DFT results

| compound | space group | system | method | remark | result |
|---|---|---|---|---|---|
| ZnAu3 (R2) | - | r2SCAN-relaxed structure, c < b < a | LAK + Boltzmann transport with a constant relaxation time | the same calculation in r2SCAN missed its lab check on Hall coefficients for a constant mean free path | ordinary Hall coefficient for B ∥ a and ωcτ ≪ 1 at 295 K (RH < 0 for electrons) 0.453 ×10⁻¹⁰ m³/C; ordinary RH at 295 K (H ∥ b, low-field limit, negative if electron-like) 4.36 ×10⁻¹⁰ m³/C; low-field ordinary Hall coeff. (295 K, B ∥ c, n-type negative) 2.19 ×10⁻¹⁰ m³/C; ordinary ⟨RH⟩ (295 K, B → 0, orientation average) 2.33 ×10⁻¹⁰ m³/C |
| a 3-atom Cu cluster on monolayer MoSe2 | - | lowest form found, unreacted with the surface | r2SCAN+rVV10 | this method missed its lab check | Eb = [n E_adatom/slab − E_cluster/slab − (n − 1) E_slab]/n 0.55 eV; single-atom removal energy, referenced to an isolated adatom on the surface 1.02 eV; energy per atom relative to the bulk metal 1.96 eV; binding energy per atom relative to free atoms (positive = bound) 2.17 eV |
| TiO2/ZrO2 superlattice (rutile phase, (001) stacking) | - | repeated bilayer of 2 and 1 cation planes, free of stress, C2/c structure, ideal rutile basis ordered so that a ≤ b, constant-strain monodomain values at 0 K | DFT-PBEsol | the same calculation in r2SCAN+rVV10 missed its lab check; the rutile cell can't hold a distortion that may lower it; undoped rutile TiO2 comes out much too soft | dielectric constant perpendicular to the layers from a finite difference between ±1 MV/cm 114; polarization change ΔP⊥ under 1 MV/cm applied normal to the layers 9.97 μC/cm2; capacitive energy density with an electric field of 1 MV/cm across the layers 5.02 J/cm³ |
| elementary step CH2CCHC* + * → CHCCHC* + H* on Ru(0001) | - | - | harmonic transition-state theory on rev-vdW-DF2 | this method missed its lab check on barriers | log10 of the forward rate constant in s⁻¹ at 200 °C 9.7; log10 of the forward rate constant in s⁻¹ at 300 °C 10.4; log10 of the forward rate constant in s⁻¹ at 400 °C 10.8; log10 of the reverse reaction rate per site in s⁻¹ at unit coverages and 300 °C 6.8 |
| a-HfO2 with an OH site density of 6.7 sites/nm² | - | reaction [C5H7O2]* + HfCp2Me2 → Me* + [C5H7O2]Hf(C5H5)2Me* (HfCp2Me2 = bis(cyclopentadienyl)dimethylhafnium) at a full inhibitor layer of acetylacetone (enol) (bound by Hacac + OH* → C5H7O2* + H2O; 3.3 per nm²), less one molecule per cell,, 1.19 nm² slab cell, gas phase at 10 Pa | transition-state theory on HSE06-D3(BJ)//r2SCAN+rVV10 | not checked against measurements; a product has no bond to the surface, and might desorb; an unconfirmed saddle; one patch of a glass that a learned potential made; with estimated vibrations | decadic logarithm of the reverse reaction rate constant, k in s⁻¹, at 250 °C 3.8 |
| Si(111), with one H on each top Si atom | - | etch step Cl2(g) → Cl (on a further Si) + Cl (on a further Si), with the surface's Si-Si and Si-Si and Si-H parted (the first reaction of Cl2 near the Si-Si back bond of (*Si)2SiCl2; once the site has reacted with 1 HCl), 1.15 nm² cell | r2SCAN+rVV10 | not checked against measurements | E_ads before reaction (negative = bound) -0.25 eV; reaction energy ΔEr from the isolated reactants to the product -1.01 eV |
| aqueous equilibrium [MoO2F2(OH)]⁻ + HF ⇌ [MoO2F3(H2O)]⁻ | - | - | r2SCAN-D4/SMD//B3LYP-D4 with no outer waters | not checked against measurements, and ωB97M-V/SMD's mean absolute error on binding constants is 8.1 log units | logarithmic equilibrium constant log K at 25 °C 6.6 |
| amorphous HfO2 between TiN(001) electrodes with 5.2 more O per nm² | - | O atom (bonded to 1 H at 0.97 Å, 1 Ti at 2.20 Å and 2 Hf at 2.33 to 2.35 Å; bonded to the added H; 2.1 Å into the amorphous HfO2 from the electrode's outer plane) at H on O's site (2.6 Å into the amorphous HfO2 from the electrode's outer plane) in a stack | r2SCAN ΔSCF | atoms' shifts narrowly missed their lab check; one small model of the interface; the stack has a lower, rebuilt form; atoms move off their sites; the shift's zero is unsure by a few tenths of an eV | ΔEB(O 1s) relative to the mean EB 3 to 5.5 Å from the metal in amorphous HfO2 without the defect 1.86 eV |
| an isolated pair of neutral Ne and Kr atoms | - | lowest electronic state found, classical scattering by the repulsive part of the potential, by centre-of-mass energy | scalar-relativistic PBE0 | the same calculation in r2SCAN missed its lab check on noble gases' repulsion below 80 eV | transport cross section at 100 eV 3.05 Å²; transport cross section at 300 eV 1.74 Å²; transport cross section at 1000 eV 0.851 Å²; transport cross section at 3000 eV 0.382 Å² |
| alpha-Al2O3 | R-3c | Al_i, charge 0, spin 1/2, about C3 symmetry, nucleus: O with 3 Al at 1.75 to 1.80 Å, 2.94 Å from the atom with the most spin, mean of 3 alike | PBEsol on HSE06 geometries | the state is in doubt | isotropic hyperfine interaction with the oxygen-17 nucleus -34.1 MHz; ¹⁷O anisotropic hfi parameter (A∥ − a)/2 -6.70 MHz; ∫(ρ↑ − ρ↓) dV over the atom's Voronoi cell 0.051 electrons |
| atomic F adsorbed on fluorinated rutile GeO2(110), with 5.6 terminal F and 5.6 bridging F per nm² | - | adsorbate loading of 0.93 per nm² | r2SCAN+rVV10 | not checked against measurements; depends on the slab's thickness | electronic adsorption energy ΔE_ads, exothermic negative -0.20 eV; E(adsorbate/surface) − E(surface) − ½E(F2) 0.66 eV |
| amorphous In-Ga-Zn oxide (In:Ga:Zn = 2:3:1) | - | Ga atom (with a share of the trapped electrons; neighbours O at 1.89, 1.93 and 1.98 Å; nearest metal Ga at 2.59 Å; 1.46 Å from the defect) at an O vacancy (charge 0; the missing O was bonded to 1 In and 2 Ga; nearest metals Ga at 1.5 Å, Ga at 1.5 Å, In at 2.3 Å, Ga at 2.7 Å and Ga at 3.5 Å) | LAK on r2SCAN geometries | such values missed their lab check; a learned potential made the glass | ⁷¹Ga NMR quadrupolar coupling parameter C_Q -21.7 MHz; asymmetry parameter η of the electric field gradient tensor 0.37 |
| ZrO2 | Pca2_1 | As_O, site 4a (3 Zr, 1 O neighbours, ⟨d⟩ = 2.23 Å), growth regime that favours it most, Δμ(As) = -0.21 eV, Δμ(O) = -4.37 eV | r2SCAN with HSE06 band edges | not checked against measurements | formation energy in the +3 charge state with the Fermi level at the valence band maximum -3.41 eV; formation energy in the +2 charge state with the Fermi level at the valence band maximum -0.69 eV; formation energy in the +1 charge state with the Fermi level at the valence band maximum 1.78 eV; formation energy in the 0 charge state with the Fermi level at the valence band maximum 4.92 eV; formation energy in the -1 charge state with the Fermi level at the valence band maximum 8.15 eV; formation energy (EF = Eg/2) 4.53 eV |
| the gas-phase dissociation AsO2I → AsO2 + I | - | - | r2SCAN-D4//ωB97X-D3(BJ) | not checked against measurements | ΔE_diss(0 K) 1.54 eV |
| lone In adatom on a suspended 1T-PtSe2 sheet, one layer thick, with a single Pt vacancy | - | at the site where it settles coming from above, 47 atoms per repeat unit of the sheet | r2SCAN+rVV10 | - | ε_HOMO relative to E_vac on the atom's side -4.75 eV; lowest unoccupied eigenvalue aligned to the electrostatic vacuum potential on the atom's side -4.34 eV |
| amorphous In-Ga-Zn oxide (In:Ga:Zn = 3:1:2) | - | O atom (bonded to 3 In and 1 Zn; 3.30 Å from the defect) at interstitial H (charge +1; as a hydroxyl; nearest metals In at 2.6 Å, In at 2.7 Å, In at 2.8 Å, Ga at 2.8 Å and In at 2.9 Å) | DFT-r2SCAN | such values missed their lab check; a learned potential made the glass | ¹⁷O quadrupolar coupling constant C_Q -1.05 MHz; asymmetry parameter η of the electric field gradient tensor 0.43 |